Relaxed structures from a DFT study of acetylacetone (enol) adsorbed on bare WC(0001), ending in W

They can include metastable forms and reference structures, such as a clean host or a free molecule. Learned potentials proposed many of the starting structures, and made any amorphous part.

A slab (C41H8O2W48), relaxed in r2SCAN+rVV10 with the first 36 atoms held:
99
Lattice="10.0706 0 0 -5.0353 8.7213 0 0 0 29" pbc="T T F"
W 0 0 5
W 5.035 0 5
W 2.518 1.454 5
W 7.553 1.454 5
W 0 2.907 5
W 5.035 2.907 5
W -2.518 4.361 5
W 2.518 4.361 5
W 0 5.814 5
W 5.035 5.814 5
W -2.518 7.268 5
W 2.518 7.268 5
C 1.679 0 6.416
C 6.714 0 6.416
C -0.839 1.454 6.416
C 4.196 1.454 6.416
C 1.679 2.907 6.416
C 6.714 2.907 6.416
C -0.839 4.361 6.416
C 4.196 4.361 6.416
C -3.357 5.814 6.416
C 1.679 5.814 6.416
C -0.839 7.268 6.416
C 4.196 7.268 6.416
W 0 0 7.833
W 5.035 0 7.833
W 2.518 1.454 7.833
W 7.553 1.454 7.833
W 0 2.907 7.833
W 5.035 2.907 7.833
W -2.518 4.361 7.833
W 2.518 4.361 7.833
W 0 5.814 7.833
W 5.035 5.814 7.833
W -2.518 7.268 7.833
W 2.518 7.268 7.833
C 4.197 1.455 9.248
C -0.839 4.36 9.249
C -0.84 7.269 9.248
C 1.675 0.001 9.252
C 6.717 -0.001 9.255
C -0.838 1.452 9.255
C 1.68 2.911 9.251
C 6.716 2.904 9.251
C 4.197 4.364 9.255
C 1.682 5.816 9.255
C 6.71 5.814 9.253
C 4.195 7.268 9.262
W 5.036 0.001 10.664
W 7.557 1.449 10.673
W 2.516 1.458 10.663
W 0.001 2.908 10.668
W 5.037 2.907 10.667
W 2.522 4.366 10.673
W 7.552 4.357 10.665
W 0.001 5.814 10.663
W 5.033 5.817 10.682
W -2.525 7.267 10.666
W 2.523 7.268 10.68
W 5.032 8.718 10.677
C 1.663 0.003 12.099
C 6.713 0.003 12.107
C -0.834 1.445 12.117
C 4.192 1.454 12.082
C 1.691 2.925 12.097
C 6.726 2.887 12.098
C -0.843 4.36 12.084
C 4.198 4.367 12.115
C 1.679 5.808 12.104
C 6.697 5.807 12.104
C -0.855 7.266 12.08
C 4.206 7.263 12.161
W 2.528 1.459 13.437
W 0.015 2.928 13.441
W 5.045 2.884 13.437
W -2.506 4.355 13.44
W -0.037 5.814 13.435
W -2.507 7.268 13.442
W -0.042 8.718 13.437
W 0.045 0.041 13.517
W 7.554 1.45 13.503
W 2.518 4.361 13.503
W 2.443 7.268 13.525
W 5.081 5.765 13.555
H 7.51 1.939 15.479
H 2.469 3.862 15.454
C 3.395 5.992 15.489
C 3.332 8.525 15.461
O 4.774 6.03 15.57
O 4.76 8.527 15.641
C 2.697 7.245 15.713
H 4.993 7.545 15.803
C 7.734 1.009 16.097
C 2.757 4.766 16.091
H 1.773 7.233 16.275
H 6.782 0.748 16.558
H 1.834 5.022 16.611
H 8.425 1.417 16.837
H 3.477 4.311 16.773

A slab (C41H8O2W48), relaxed in r2SCAN+rVV10 with the first 36 atoms held:
99
Lattice="10.0706 0 0 -5.0353 8.7213 0 0 0 29" pbc="T T F"
W 0 0 5
W 5.035 0 5
W 2.518 1.454 5
W 7.553 1.454 5
W 0 2.907 5
W 5.035 2.907 5
W -2.518 4.361 5
W 2.518 4.361 5
W 0 5.814 5
W 5.035 5.814 5
W -2.518 7.268 5
W 2.518 7.268 5
C 1.679 0 6.416
C 6.714 0 6.416
C -0.839 1.454 6.416
C 4.196 1.454 6.416
C 1.679 2.907 6.416
C 6.714 2.907 6.416
C -0.839 4.361 6.416
C 4.196 4.361 6.416
C -3.357 5.814 6.416
C 1.679 5.814 6.416
C -0.839 7.268 6.416
C 4.196 7.268 6.416
W 0 0 7.833
W 5.035 0 7.833
W 2.518 1.454 7.833
W 7.553 1.454 7.833
W 0 2.907 7.833
W 5.035 2.907 7.833
W -2.518 4.361 7.833
W 2.518 4.361 7.833
W 0 5.814 7.833
W 5.035 5.814 7.833
W -2.518 7.268 7.833
W 2.518 7.268 7.833
C -0.84 1.454 9.25
C 1.679 2.909 9.25
C 1.68 -0.001 9.252
C 4.198 1.453 9.253
C 6.714 2.909 9.252
C -0.84 4.364 9.252
C 4.199 4.362 9.253
C -3.357 5.816 9.257
C 1.677 5.816 9.252
C -0.84 7.269 9.257
C 4.197 7.266 9.253
C 1.676 8.72 9.252
W 2.519 1.452 10.666
W 7.549 1.453 10.664
W -0.004 2.913 10.665
W 5.038 2.908 10.67
W -2.516 4.362 10.672
W 2.519 4.365 10.666
W -0.002 5.815 10.676
W 5.04 5.815 10.676
W -2.517 7.268 10.675
W 2.516 7.264 10.67
W -5.034 8.719 10.666
W -0.002 8.719 10.675
C 4.2 1.441 12.105
C 9.227 1.457 12.085
C 1.674 2.914 12.084
C 6.724 2.916 12.095
C -0.844 4.375 12.115
C 4.202 4.369 12.107
C -3.354 5.809 12.126
C 1.663 5.808 12.094
C -0.836 7.258 12.128
C 4.202 7.256 12.106
C -3.356 8.717 12.099
C 1.665 8.716 12.105
W -0.019 0.036 13.442
W 7.551 1.444 13.44
W 2.492 1.489 13.44
W 0 2.901 13.443
W 5.022 2.889 13.446
W 2.524 4.359 13.443
W 2.543 7.264 13.444
W 5.035 0.008 13.501
W 7.554 4.306 13.509
W 5.035 5.813 13.506
W -2.541 7.313 13.519
W 0.027 5.8 13.55
C -3.235 5.997 15.433
H 5.51 0.25 15.47
H 4.591 5.573 15.51
C -1.014 7.217 15.451
O -2.524 4.745 15.637
O -0.326 6.012 15.559
C -2.447 7.186 15.71
H -1.568 5.028 15.815
C 5.485 5.942 16.1
C -0.288 8.384 16.078
H -2.89 7.97 16.309
H 4.057 0.397 16.487
H 5.204 6.916 16.496
H 5.529 5.196 16.896
H 0.365 7.981 16.856

A slab (C41H8O2W48), relaxed in r2SCAN+rVV10 with the first 36 atoms held:
99
Lattice="10.0706 0 0 -5.0353 8.7213 0 0 0 29" pbc="T T F"
W 0 0 5
W 5.035 0 5
W 2.518 1.454 5
W 7.553 1.454 5
W 0 2.907 5
W 5.035 2.907 5
W -2.518 4.361 5
W 2.518 4.361 5
W 0 5.814 5
W 5.035 5.814 5
W -2.518 7.268 5
W 2.518 7.268 5
C 1.679 0 6.416
C 6.714 0 6.416
C -0.839 1.454 6.416
C 4.196 1.454 6.416
C 1.679 2.907 6.416
C 6.714 2.907 6.416
C -0.839 4.361 6.416
C 4.196 4.361 6.416
C -3.357 5.814 6.416
C 1.679 5.814 6.416
C -0.839 7.268 6.416
C 4.196 7.268 6.416
W 0 0 7.833
W 5.035 0 7.833
W 2.518 1.454 7.833
W 7.553 1.454 7.833
W 0 2.907 7.833
W 5.035 2.907 7.833
W -2.518 4.361 7.833
W 2.518 4.361 7.833
W 0 5.814 7.833
W 5.035 5.814 7.833
W -2.518 7.268 7.833
W 2.518 7.268 7.833
C 4.197 7.269 9.249
C 6.71 0.002 9.255
C -0.839 1.456 9.252
C 4.196 1.452 9.255
C 1.678 2.906 9.252
C 6.714 2.908 9.252
C -0.839 4.361 9.258
C 4.195 4.36 9.252
C -3.353 5.819 9.256
C 1.678 5.814 9.251
C -0.842 7.27 9.262
C -3.353 8.719 9.258
W 0.002 0.002 10.663
W 2.518 1.452 10.671
W 7.552 1.458 10.668
W 0 2.905 10.671
W 5.034 2.905 10.664
W 2.516 4.359 10.664
W 7.549 4.361 10.672
W 0.001 5.818 10.67
W 5.037 5.816 10.661
W -2.512 7.267 10.694
W 2.516 7.27 10.664
W -0.002 8.719 10.677
C 1.675 0.003 12.101
C 6.699 0.001 12.108
C 4.201 1.437 12.115
C -0.842 1.458 12.102
C 1.675 2.895 12.107
C 6.716 2.909 12.102
C -0.844 4.359 12.097
C 4.194 4.362 12.086
C 1.684 5.817 12.091
C 6.716 5.803 12.111
C 4.193 7.269 12.089
C -0.821 7.262 12.167
W 10.054 0.007 13.438
W 7.539 1.432 13.446
W 5.034 2.922 13.443
W 2.549 4.356 13.441
W 5.023 5.812 13.436
W 2.533 7.261 13.44
W 5.058 0.028 13.522
W 2.495 1.469 13.455
W -0.002 2.888 13.483
W 7.496 4.363 13.473
W 0.067 5.752 13.51
W -2.541 7.3 13.549
O -0.941 4.339 14.827
C -0.596 5.628 15.561
C -1.647 7.891 15.645
C -1.81 6.459 15.66
O -0.276 8.379 15.657
H 0.326 7.625 15.79
H 2.624 1.089 16.27
H -2.647 6.102 16.258
H -3.505 8.447 16.543
C 2.575 0.035 16.564
H 1.001 4.626 16.585
C 0.155 5.277 16.813
H 0.556 6.18 17.284
H -0.5 4.788 17.544
H -2.074 8.675 17.588

A slab (C41H8O2W48), relaxed in rev-vdW-DF2 with the first 36 atoms held:
99
Lattice="10.1008 0 0 -5.0504 8.7475 0 0 0 29.087" pbc="T T F"
W 0 0 5.015
W 5.05 0 5.015
W 2.526 1.458 5.015
W 7.576 1.458 5.015
W 0 2.916 5.015
W 5.05 2.916 5.015
W -2.526 4.374 5.015
W 2.526 4.374 5.015
W 0 5.831 5.015
W 5.05 5.831 5.015
W -2.526 7.29 5.015
W 2.526 7.29 5.015
C 1.684 0 6.435
C 6.734 0 6.435
C -0.842 1.458 6.435
C 4.209 1.458 6.435
C 1.684 2.916 6.435
C 6.734 2.916 6.435
C -0.841 4.374 6.435
C 4.209 4.374 6.435
C -3.367 5.831 6.435
C 1.684 5.831 6.435
C -0.842 7.29 6.435
C 4.209 7.29 6.435
W 0 0 7.857
W 5.05 0 7.857
W 2.526 1.458 7.857
W 7.576 1.458 7.857
W 0 2.916 7.857
W 5.05 2.916 7.857
W -2.526 4.374 7.857
W 2.526 4.374 7.857
W 0 5.831 7.857
W 5.05 5.831 7.857
W -2.526 7.29 7.857
W 2.526 7.29 7.857
C 1.681 0.001 9.279
C 6.737 0 9.281
C -0.841 1.457 9.281
C 4.209 1.46 9.276
C 1.685 2.919 9.278
C 6.736 2.914 9.279
C -0.842 4.373 9.277
C 4.209 4.376 9.282
C 1.687 5.833 9.281
C 6.731 5.832 9.28
C -0.842 7.29 9.275
C 4.208 7.29 9.286
W 5.052 0.001 10.699
W 2.524 1.462 10.698
W 7.579 1.454 10.706
W 0.001 2.916 10.702
W 5.051 2.917 10.702
W 2.529 4.38 10.705
W 7.574 4.371 10.699
W 0.002 5.832 10.697
W 5.049 5.834 10.71
W -2.532 7.289 10.7
W 2.53 7.29 10.709
W 5.048 8.745 10.706
C 1.666 0.002 12.136
C 6.737 -0.001 12.145
C 4.205 1.459 12.12
C 1.695 2.932 12.136
C 6.746 2.897 12.138
C -0.845 4.373 12.122
C 1.686 5.829 12.142
C 6.713 5.826 12.142
C -0.854 7.288 12.117
C 9.264 1.446 12.152
C 4.211 4.384 12.15
C 4.218 7.286 12.18
W 2.537 1.465 13.48
W 7.577 1.456 13.54
W 0.01 2.937 13.483
W 5.057 2.894 13.481
W -2.511 4.369 13.484
W 2.525 4.373 13.54
W -0.035 5.831 13.479
W -2.511 7.291 13.482
W -0.041 8.745 13.48
W 0.035 0.026 13.552
W 5.087 5.799 13.589
W 2.477 7.29 13.565
H 7.562 1.952 15.524
H 2.549 3.848 15.496
C 3.409 6.009 15.537
C 3.349 8.547 15.509
O 4.799 6.03 15.624
O 4.788 8.557 15.697
C 2.71 7.266 15.763
H 5.026 7.565 15.859
C 7.761 1.008 16.145
C 2.761 4.782 16.135
H 1.79 7.254 16.348
H 6.791 0.752 16.592
H 1.799 5.025 16.606
H 8.447 1.41 16.908
H 3.46 4.352 16.87

A slab (C41H8O2W48), relaxed in vdW-DF2 with the first 36 atoms held:
99
Lattice="10.3133 0 0 -5.1566 8.9315 0 0 0 29.6989" pbc="T T F"
W 0 0 5.12
W 5.156 0 5.12
W 2.579 1.489 5.12
W 7.735 1.489 5.12
W 0 2.977 5.12
W 5.156 2.977 5.12
W -2.579 4.466 5.12
W 2.579 4.466 5.12
W 0 5.954 5.12
W 5.156 5.954 5.12
W -2.579 7.443 5.12
W 2.579 7.443 5.12
C 1.719 0 6.571
C 6.876 0 6.571
C -0.859 1.489 6.571
C 4.297 1.489 6.571
C 1.719 2.977 6.571
C 6.876 2.977 6.571
C -0.859 4.466 6.571
C 4.297 4.466 6.571
C -3.438 5.954 6.571
C 1.72 5.954 6.571
C -0.859 7.443 6.571
C 4.297 7.443 6.571
W 0 0 8.022
W 5.156 0 8.022
W 2.579 1.489 8.022
W 7.735 1.489 8.022
W 0 2.977 8.022
W 5.156 2.977 8.022
W -2.579 4.466 8.022
W 2.579 4.466 8.022
W 0 5.954 8.022
W 5.156 5.954 8.022
W -2.579 7.443 8.022
W 2.579 7.443 8.022
C 1.716 0 9.471
C 4.299 1.489 9.469
C 9.453 1.487 9.474
C 1.72 2.979 9.469
C 6.878 2.975 9.472
C -0.86 4.466 9.469
C 4.299 4.469 9.473
C 1.722 5.958 9.474
C 6.872 5.955 9.475
C -0.859 7.444 9.469
C 4.295 7.443 9.482
C 1.723 8.93 9.478
W 5.159 -0.001 10.922
W 2.576 1.49 10.914
W 7.738 1.484 10.93
W -0.001 2.976 10.917
W 5.159 2.978 10.918
W 2.583 4.472 10.921
W 7.733 4.465 10.919
W 0.002 5.957 10.917
W 5.155 5.957 10.937
W -2.586 7.442 10.921
W 2.584 7.444 10.941
W 5.153 8.929 10.926
C 1.696 0.001 12.385
C -0.851 1.474 12.396
C 4.294 1.489 12.367
C 1.723 2.981 12.367
C 6.884 2.965 12.382
C -0.863 4.468 12.368
C 4.307 4.479 12.392
C 1.722 5.961 12.391
C 6.853 5.951 12.396
C -0.869 7.441 12.369
C 4.304 7.44 12.438
C 1.726 8.92 12.411
W 0.036 0.032 13.82
W 2.592 1.496 13.754
W 7.726 1.508 13.797
W 0.006 3.005 13.755
W 5.148 2.961 13.757
W 2.554 4.438 13.76
W -2.564 4.462 13.759
W -0.019 5.949 13.758
W -2.556 7.446 13.76
W -0.045 8.929 13.763
W 5.188 5.914 13.873
W 2.551 7.444 13.871
C 3.411 8.744 15.924
O 4.921 6.178 16.015
O 4.892 8.842 16.048
H 7.965 1.95 16.156
C 3.611 6.23 16.317
C 2.877 7.43 16.271
H 5.223 7.934 16.28
H 3.193 4.098 16.41
C 7.939 0.981 16.683
H 1.892 7.415 16.72
H 6.901 0.763 16.93
C 3.032 5.011 16.998
H 1.969 5.121 17.207
H 8.512 1.144 17.603
H 3.576 4.864 17.938
